DFT results

At the rev-vdW-DF2 level, an ordered monolayer of the phosphonic acid C7H9O3P (R-PO(OH)2 → RPO3H* + H*, R = benzyl, H* on a surface anion) on adsorbate-free Cu2O(111) (areal density 3.23 nm⁻², 1-molecule supercell) (remark: a non-stoichiometric surface may be more stable; includes a rearrangement of the surface) shows a mean number of bonds to the surface of 1 per molecule and a bond length from the molecule's O to the surface's Cu of 1.86 Å.
According to HSE, the Cu(Zn)–V(O) pair in zinc monoxide (charge +2, spin 1/2, about Cs symmetry, nucleus: Zn with 4 O at 1.95 to 2.01 Å, 3.15 Å from the atom with the most spin, mean of 2 alike) (remark: the isotropic part lacks core polarization) has an isotropic ⁶⁷Zn hyperfine coupling a of 0.65 MHz and an axial ⁶⁷Zn hyperfine coupling b (A∥ = a + 2b) of 0.70 MHz.
According to rev-vdW-DF2, Co(CO)3(ads) → Co(CO)2(ads) + CO(ads) on CoSi2(111) (Si termination, Si precoverage 16.1 nm⁻²) (A = 1.12 nm²) (remark: this method missed its lab check on clean surfaces' barriers) has an activation barrier from the adsorbed reactant of 0.28 eV and a reverse activation barrier from the separately adsorbed products of 0.31 eV.
According to GGA-PBEsol, rutile TiO2 with 1 Ti replaced by Al and 1 by Ta in a supercell of 8 formula units (most stable candidate in the search, -2% biaxially strained (110) layer with Cm symmetry, rutile prototype axes with b ≥ a, monodomain at 0 K with no strain relaxation) (remark: the same calculation in r2SCAN+rVV10 missed its lab check; for one orientation of the dopants; the cell is polar, so this may be a frozen ferroelectric's response; r2SCAN+rVV10 missed a lab check of how strain shifts anatase's soft mode; undoped rutile TiO2 comes out much too soft) has a polarization induced by 1 MV/cm (normal to the film, in the softer sense) of 8.91 μC/cm² and an energy density stored at 1 MV/cm (normal to the film, in the softer sense) of 4.59 J/cm³.
According to rev-vdW-DF2//r2SCAN+rVV10, the reaction O-SiMe2(NMe2)* + H → O-SiMe2* + HNMe2 (ligand's removal by a hydrogen atom; following O-H* + SiMe2(NMe2)2 → O-SiMe2(NMe2)* + HNMe2; the grafted Si is bonded to one O of the surface) on OH-terminated α-cristobalite SiO2(101), 4.9 single SiOH/nm² (surface supercell of 1.63 nm²) (remark: not checked against measurements; the saddle covers only part of the step) has an activation barrier (from the adsorbed state) of 0.02 eV, a transition-state energy (relative to the separated reactants) of -0.07 eV, a reverse barrier (from the adsorbed products) of 0.06 eV and an overall barrier (largest rise from any state to a later one, desorption included) of 0.34 eV.
At the PBE0-D3(BJ)//ωB97X-D3(BJ) level, the gas-phase dissociative ionization e⁻ + Si(NEt2)2 → Si(NEt2) + NEt2⁺ (rearranged) + 2 e⁻ (remark: not checked against measurements) shows a thermochemical threshold energy at 0 K of 8.47 eV.
According to ωB97X-D3(BJ), gaseous RhClBr (name: bromochlororhodium) has a Hirshfeld charge on the Rh atom of 0.47 e, a Hirshfeld charge on the Cl atom of -0.25 e, a Hirshfeld charge on the Br atom of -0.22 e, a Hirshfeld spin population on the Rh atom of 2.39, a Hirshfeld spin population on the Cl atom of 0.30 and a Hirshfeld spin population on the Br atom of 0.31.
According to optB88-vdW//r2SCAN+rVV10, the reaction [C4H7O]* + HfI4 → I* + [C4H7O]HfI3* at a full inhibitor layer of butanal (bound by butanal → C4H7O* + ½ H2; 3.8 per nm²) on clean (0001) facet of Ru (supercell area of 1.57 nm²) (remark: not checked against measurements; from a constrained structure, not a true saddle; the top may be a constrained point on the way into the layer) has a transition-state energy (relative to the separated reactants) of -0.41 eV.